According to PBEsol, a neutral native tellurium interstitial in Be1 Hg1 Te4 Zn2 [Pm] (supercell size: 32 atoms) has a largest shift of a host atom of 1.474 Å.
At the PBEsol level, a neutral native mercury interstitial in Hg5 In2 Te8 [I-4m2] (supercell size: 30 atoms) shows a largest shift of a host atom of 0.409 Å.